rev-vdW-DF2 predicts that the band of the symmetric N-H stretch of weakly hydrogen-bonded NH2 bonded to Si (one mode per cell) at the reacting site after the step N-H* + SiMe3Cl → N-SiMe3* + HCl on β-Si3N4(0001) with 6.0 NH2 and 6.0 NH per nm² (1.5 nm² cell) (remark: not checked against measurements; the product may have lower forms) has an infrared intensity per cell for polarization perpendicular to the surface of 0.8 km/mol.

rev-vdW-DF2 gives the band of the bend of CH bonded to C and Si (the highest in wavenumber of 3 such; one mode per cell) at the reacting site after the step C2H2(g) → C2H2* (at the two atoms of one dimer (bare Si and bare Si)) on otherwise H-covered Si(001)-2×1 (2.4 nm² cell) (remark: not checked against measurements; the product may have lower forms) an infrared intensity per cell for polarization perpendicular to the surface of 0.0 km/mol.

rev-vdW-DF2 predicts that the band of the O-H stretch of hydrogen-bonded OH bonded to two Al and Hf (2 modes per cell) at the reacting site before the step O-H* + O-HfCl3* → (O)2HfCl2* + HCl (earlier: HfCl4 binds at O-H and loses Cl as HCl) on hydroxyl-covered (0001) face of alpha-Al2O3 with 15.3 bridged OH groups/nm² (1.4 nm² cell) (remark: not checked against measurements) has an infrared intensity per cell for polarization perpendicular to the surface of 10 km/mol.

r²SCAN+rVV10 predicts that the band of the umbrella of CH3 bonded to C (one mode per cell) at the reacting site after the step OH* + EtSH → SEt* + H2O on hydroxylated m-HfO2(-111) with 2.3 terminal and 2.3 bridging OH groups per nm² (1.3 nm² cell) (remark: not checked against measurements; the product may have lower forms) has an infrared intensity per cell for polarization perpendicular to the surface of 0.1 km/mol.

GGA-PBEsol predicts that the band of the Si-O stretch of OH bonded to Si (mixed with the motion of the slab's own bonds; the lower in wavenumber of 2 such; one mode per cell) at the reacting site before the step O-H* + SiPh(OMe)3 → O-SiPh(OMe)2* + MeOH on a-SiO2 terminated by OH at an areal density of 4.1 nm⁻² (1.5 nm² cell) (remark: not checked against measurements; one small patch, and a learned potential made the glass; less sure, as it couples to atoms that were held; rough, from few k-points) has a sum of the two in-plane components of the infrared intensity per cell of 77 km/mol.

GGA-PBEsol predicts that the band of the bend of SiH bonded to three Ge (2 modes per cell) at the reacting site before the step Si-H* + HfCl4 → Si-HfCl3* + HCl on Si0.5Ge0.5(100)-(2×1):H (one H bonded to each dimer atom) (1.2 nm² cell) (remark: not checked against measurements; one random arrangement of the alloy; rough, from few k-points) has a sum of the two in-plane components of the infrared intensity per cell of 680 km/mol.

r²SCAN+rVV10 predicts that the band of the Ge-H stretch of GeH bonded to three Ge (3 modes per cell) at the reacting site after the step O-H* + HfCl4 → O-HfCl3* + HCl on Ge(100)-(2×1) with 0.5 ML OH and 0.5 ML H (one of each on every dimer, OH all on one side of the row) (1.3 nm² cell) (remark: not checked against measurements; this method's intensities are noisy on Si and Ge, and weak ones by twofold or more; the product may have lower forms) has an infrared intensity per cell for polarization perpendicular to the surface of 26 km/mol.